Computed values

Within DFT-r2SCAN, an O atom (bonded to 1 In and 2 Zn at 1.92 to 2.08 Å) in a-In-Zn-O (cation ratio In:Zn = 2:1) (defect-free, melt-quenched sample 4) (remark: such values missed their lab check; a learned potential made the glass) is found to have a ¹⁷O quadrupole coupling C_Q (eQV_zz/h) of 4.17 MHz and an asymmetry η_Q of the quadrupole coupling tensor of 0.62.

An O atom (bonded to 3 In at 2.01 to 2.16 Å) in a-In-Zn-O (cation ratio In:Zn = 5:1) (defect-free, melt-quenched sample 5) was studied in HSE06 on r2SCAN geometries (remark: such values missed their lab check; a learned potential made the glass), where its ¹⁷O quadrupole coupling C_Q (eQV_zz/h) equals -3.17 MHz.

An O atom (bonded to 1 In and 2 Ga; 2.66 Å from the defect) at an O vacancy (charge 0; the missing O was bonded to 3 Ga; nearest metals Ga at 1.5 Å, Ga at 1.7 Å, Ga at 1.9 Å, Ga at 3.6 Å and Ga at 3.6 Å) in amorphous In-Ga oxide (In:Ga = 1:5) was studied in DFT-r2SCAN (remark: such values missed their lab check; a learned potential made the glass), where its ¹⁷O quadrupole coupling C_Q (eQV_zz/h) equals -5.95 MHz and its asymmetry η_Q of the quadrupole coupling tensor equals 0.53.